{"formula": "bare W(110) slab", "case": "reaction Mo(NMe2)4 → C8H23MoN4* + H* (by C-H scission; Mo(NMe2)4 = tetrakis(dimethylamido)molybdenum) at a full inhibitor layer of acetylacetone (enol) (bound by Hacac → C5H7O2* + ½ H2; 2.7 per nm²), less one molecule per cell,, simulation cell cross-section 1.48 nm²", "xc": "r²SCAN+rVV10", "remark": "an unconfirmed saddle", "interatomic distance between the reacting carbon and hydrogen atoms at the transition state [Å]": 1.53, "interatomic distance between the reacting hydrogen and tungsten atoms at the transition state [Å]": 1.84, "interatomic distance between the reacting carbon and tungsten atoms at the transition state [Å]": 2.53}
{"formula": "bare Mo(110) slab", "case": "reaction Mo(NMe2)4 → C8H23MoN4* + H* (by C-H scission; Mo(NMe2)4 = tetrakis(dimethylamido)molybdenum) at a full inhibitor layer of butanethiol (bound by BuSH → C4H9S* + ½ H2; 5.9 per nm²), less one molecule per cell,, simulation cell cross-section 1.54 nm²", "xc": "r²SCAN+rVV10", "remark": "an unconfirmed saddle", "interatomic distance between the reacting carbon and hydrogen atoms at the transition state [Å]": 1.79, "interatomic distance between the reacting hydrogen and molybdenum atoms at the transition state [Å]": 2.23, "interatomic distance between the reacting carbon and molybdenum atoms at the transition state [Å]": 3.70}
{"formula": "bare Cu(111)", "case": "reaction Hf(NMe2)4 → C8H23HfN4* + H* (by C-H scission; Hf(NMe2)4 = tetrakis(dimethylamido)hafnium) at a full inhibitor layer of 2,2,6,6-tetramethyl-3,5-heptanedione (enol) (bound by Hthd → C11H19O2* + ½ H2; 1.3 per nm²), 1.48 nm² cell", "xc": "r²SCAN+rVV10", "remark": "the inhibitors move aside, over an unknown barrier", "interatomic distance between the reacting carbon and hydrogen atoms at the transition state [Å]": 2.00, "interatomic distance between the reacting hydrogen and copper atoms at the transition state [Å]": 1.73, "interatomic distance between the reacting carbon and copper atoms at the transition state [Å]": 2.82}
{"formula": "bare Ru(0001) slab", "case": "reaction Ru(cymene)(chd) → C16H21Ru* + H* (by C-H scission; Ru(cymene)(chd) = (1,3-cyclohexadiene)(p-cymene)ruthenium) at a full inhibitor layer of aniline (bound by aniline → C6H6N* + ½ H2; 1.9 per nm²), simulation cell cross-section 1.57 nm²", "xc": "r²SCAN+rVV10", "interatomic distance between the reacting carbon and hydrogen atoms at the transition state [Å]": 1.66, "interatomic distance between the reacting hydrogen and ruthenium atoms at the transition state [Å]": 1.73, "interatomic distance between the reacting carbon and ruthenium atoms at the transition state [Å]": 2.19}
{"formula": "bare Co(0001) slab", "case": "reaction Ru(EtCp)2 → C14H17Ru* + H* (by C-H scission; Ru(EtCp)2 = bis(ethylcyclopentadienyl)ruthenium) at a full inhibitor layer of 3-hexyne (bound by hexyne → C6H9* + ½ H2; 3.4 per nm²), less one molecule per cell,, simulation cell cross-section 1.47 nm²", "xc": "r²SCAN+rVV10", "interatomic distance between the reacting carbon and hydrogen atoms at the transition state [Å]": 1.62, "interatomic distance between the reacting hydrogen and cobalt atoms at the transition state [Å]": 1.55, "interatomic distance between the reacting carbon and cobalt atoms at the transition state [Å]": 2.01}